{"formula": "ordered SrZr₀.₅Ti₀.₅O₃", "sg": "#127", "xc": "PBE", "electron effective mass [m_e]": 0.68}
{"formula": "Mg₃Ti₂O₇", "sg": "#36", "case": "(001) plane strained biaxially by +2.4%", "xc": "PBEsol", "electron effective mass [m_e]": 2.56}
{"formula": "InGaAlP₃", "sg": "#44", "case": "+3% biaxial strain in (001), no Poisson relaxation", "xc": "PBE", "electron effective mass [m_e]": 0.09}
{"formula": "litharge (plumbous oxide)", "xc": "LDA", "electron effective mass [m_e]": 0.31}
{"formula": "CdHg5Te6", "sg": "C2", "case": "+3% biaxial strain in the (001) plane, other dimensions held", "xc": "PBE", "electron effective mass [m_e]": 0.37}
{"formula": "YMn₂O₄", "sg": "#15", "case": "(001) plane strained biaxially by -1%", "xc": "PBE", "remark": "not the ground state; doubtful", "electron effective mass [m_e]": 1.21}
{"formula": "ordered Cd₀.₅Zn₀.₅S", "sg": "#156", "case": "+2% axial strain in the [112̄0] direction", "xc": "PW91", "electron effective mass [m_e]": 0.14}
{"formula": "AlInO₃", "sg": "#167", "case": "at the lattice parameters of ScInO₃", "xc": "SCAN", "electron effective mass [m_e]": 0.20}
{"formula": "chalcopyrite silver aluminum ditelluride", "case": "(001) plane strained biaxially by +0.8%", "xc": "PBE", "electron effective mass [m_e]": 0.10}
{"formula": "trigonal Se", "sg": "P3121", "case": "-1% uniaxial strain along [11-20]", "xc": "PBE+D3(BJ)", "remark": "doubtful: it relaxed to a cell whose proportions differ from the given one's by over 8%", "electron effective mass [m_e]": 0.09}
{"formula": "Li₂SiO₃ (dilithium metasilicate)", "sg": "#36", "xc": "LDA", "electron effective mass [m_e]": 0.57}
{"formula": "zinc blende ZnO", "case": "shear strain of +1.8% between the [001] and [110] directions", "xc": "PBE+D4+U", "electron effective mass [m_e]": 0.19, "experiment": "unstrained ZnO (phase not stated): electron mass 0.27 m_e (4 K)"}
{"formula": "ordered Mg₀.₂₅Zn₀.₇₅Se₀.₅Te₀.₅", "sg": "#156", "case": "(0001) plane strained biaxially by +1.6%", "xc": "PBEsol", "electron effective mass [m_e]": 0.14}
{"formula": "Hf2TiS6", "sg": "P-3m1", "xc": "rev-vdW-DF2", "remark": "doubtful: the gap is so narrow that the bands may be inverted", "electron effective mass [m_e]": 0.79}
{"formula": "Y2Bi2Se3Te3", "sg": "Cm", "case": "-1.5% biaxial strain in the (100) plane", "xc": "PBE+D3(BJ)", "remark": "doubtful", "electron effective mass [m_e]": 0.26}
{"formula": "ordered Ge₀.₂₅Si₀.₇₅O₂", "sg": "#10", "xc": "r²SCAN", "electron effective mass [m_e]": 0.47}
{"formula": "YAlTaNbO8", "sg": "P2", "xc": "mBJ", "remark": "doubtful", "electron effective mass [m_e]": 4.93}
{"formula": "6H-SiC", "sg": "P63mc", "case": "+1% biaxial strain in the (0001) plane", "xc": "GFN1-xTB (tight binding)", "electron effective mass [m_e]": 0.61, "experiment": "unstrained SiC (6H, P63mc): electron mass 0.61 m_e"}
{"formula": "ordered Na₀.₅Li₀.₅TaO₃", "sg": "#146", "xc": "PBEsol", "remark": "doubtful", "electron effective mass [m_e]": 0.83}
{"formula": "ordered Y₂Hf₀.₅Zr₀.₅O₅", "sg": "#38", "case": "(100) plane strained biaxially by +2.25%", "xc": "PBE", "electron effective mass [m_e]": 0.55}
{"formula": "PbGePAs", "sg": "#160", "xc": "PBE+D3(BJ)", "electron effective mass [m_e]": 0.33}
{"formula": "GaB3SbN3", "sg": "R3m", "xc": "PBE+D3", "remark": "doubtful", "electron effective mass [m_e]": 1.00}
{"formula": "ordered ScIn₀.₅Ga₀.₅O₃", "sg": "#155", "case": "100% unlike-species pairs, R32 ordering", "xc": "optB88-vdW", "electron effective mass [m_e]": 0.39}
{"formula": "ordered Ga₀.₇₅Al₀.₂₅P", "sg": "#8", "xc": "WC", "electron effective mass [m_e]": 0.18}
{"formula": "ordered SiS₀.₅Se₁.₅", "sg": "#5", "xc": "LAK", "remark": "doubtful", "electron effective mass [m_e]": 0.52}
{"formula": "LuYO₃", "sg": "#156", "xc": "r²SCAN", "electron effective mass [m_e]": 0.81}
{"formula": "Hf2TiSiO8", "sg": "I-4m2", "xc": "r²SCAN", "electron effective mass [m_e]": 1.71}
{"formula": "Rb2CaH4", "sg": "I4/mmm", "case": "-1% biaxial strain in the (110) plane", "xc": "PBEsol", "electron effective mass [m_e]": 0.75}
{"formula": "GaS", "sg": "P63mc", "xc": "optB88-vdW", "remark": "doubtful", "electron effective mass [m_e]": 0.19}
{"formula": "pre-perovskite lead(II) titanate", "case": "-1% axial strain in the [110] direction", "xc": "PBE", "electron effective mass [m_e]": 1.09}
{"formula": "Al₃Ta₃N₈", "sg": "#6", "xc": "PBEsol", "electron effective mass [m_e]": 0.96}
{"formula": "ScB7N8", "sg": "Cm", "case": "+3% uniaxial strain along [010]", "xc": "LDA", "electron effective mass [m_e]": 1.06}